formula; case; method; remark; result
gas-phase dissociation Sn(NEtMe) → Sn + NEtMe; -; CCSD(T)//ωB97X-D3(BJ); "not checked against measurements; an atom's spin-orbit lowering may be too small"; bond cleavage energy at 0 K 2.56 eV
amorphous HfO2 with 6.7 OH/nm²; "reaction Hf(NEtMe)4 → HfC12H32N4(H)* (in which the surface's O-H bond parts, with what it took from the surface in brackets; Hf(NEtMe)4 = tetrakis(ethylmethylamido)hafnium) at a full inhibitor layer of acetic acid (bound by AcOH + OH* → C2H3O2* + H2O; 6.7 per nm²), less one molecule per cell,, 1.19 nm² cell"; optB88-vdW//r2SCAN+rVV10; "not checked against measurements; one patch of a glass that a learned potential made"; "TS energy relative to separated reactants -0.28 eV; ΔE_TS, inhibited minus uninhibited surface, each at its best site 1.45 eV; ΔE_r for forming the adsorbed products from the non-interacting reactants -1.92 eV"